First-principles data

We ran r2SCAN meta-GGA on Sn diffusion along the coincidence interface of Ir(111) with Ti-terminated TiN(111) (matched at 16:13 surface cells, rotated by 13.9°, TiN strained by 0.8% and 0.8%) (remark: this method missed its lab check; an idealized interface; metastable, as the host can rebuild around the defect) and found that its energy difference between the substitutional Sn–vacancy pair on Ir sites and the most stable state of Sn there is 0.93 eV.